According to r²SCAN+rVV10//rev-vdW-DF2, the reaction Ru(acac)2(CO)2* → Ru(acac)(CO)2* + acac* on Ru(10-11) (acac: acetylacetonate) (remark: this method puts whole depositions too far uphill) has a reaction energy (each species adsorbed separately) of -1.23 eV. At the r²SCAN+rVV10//rev-vdW-DF2 level, the reaction Cu(Me-amd)* → Cu(CH3NC(CH3)NCH2)* + H* on Al/Cu-terminated η2-CuAl(001) (axes b < c < a) (Me-amd: N,N'-dimethylacetamidinate) (remark: this method puts whole depositions too far uphill) shows a reaction energy (each species adsorbed separately) of 0.11 eV. At the optB88-vdW//rev-vdW-DF2 level, the reaction Al(Me-amd)(C2H5)2* → Al(Me-amd)(C2H5)* + C2H5* on Al-terminated NiAl(100) (Me-amd: N,N'-dimethylacetamidinate) (remark: this method puts whole depositions too far uphill; a bond is so stretched that an adsorbate may be little more than its pieces) shows a reaction energy (each species adsorbed separately) of -0.64 eV. At the optB88-vdW//rev-vdW-DF2 level, the surface reaction SiI3(a) → SiI2(a) + I(a) on the Si termination of hexagonal MoSi2(10-11) (remark: not checked against measurements; the surface itself rearranges; an adsorbate has partly split) shows a reaction energy (each species adsorbed separately) of -0.79 eV. At the RPBE//r²SCAN+rVV10 level, the reaction AsH3(g) → AsH2* + H* (dissociative adsorption; AsH2 goes to the As atom and H to the Si atom) at the two atoms of one dimer (bare Si and bare As) on clean (001) surface of silicon with 2×1 periodicity (2.36 nm² supercell) (remark: not checked against measurements) shows a reaction energy (from the separated reactants to the product) of -0.81 eV. At the RPBE//r²SCAN+rVV10 level, the reaction O-Ti(NMe2)3* → O-Ti(NMe2)(NMeCH2)* + HNMe2 (hydrogen transfer between ligands; following O-H* + Ti(NMe2)4 → O-Ti(NMe2)3* + HNMe2; the grafted Ti is bonded to one O of the surface) on OH-terminated anatase TiO2(001) with 4.7 terminal OH groups per nm² (1.28 nm² supercell) (remark: not checked against measurements; the starting surface has a lower form) shows a reaction energy (to the separated products) of 1.48 eV, a reaction energy (to the separated products, at the best site found) of 1.16 eV, a reaction energy (to the adsorbed products, before desorption) of 0.95 eV and a desorption energy of the gaseous product of 0.53 eV. At the RPBE//rev-vdW-DF2 level, the reaction CH2CH* → CH2* + CH* on Si-terminated HfSi(210) (axes b < c < a) (remark: not checked against measurements) shows a reaction energy (each species adsorbed separately) of 0.12 eV. At the optB88-vdW//rev-vdW-DF2 level, *SiH3SiH2 decomposition to *SiH3 + *SiH2 over the Si-terminated (110) facet of Mo3Si already covered by 5.9 O adatoms per nm² (supercell area of 1.35 nm²) (remark: not checked against measurements; the layer rearranges into a higher form than its reference, and a lower one may exist; an adsorbate has partly split) shows a reaction energy (each species adsorbed separately) of -0.21 eV.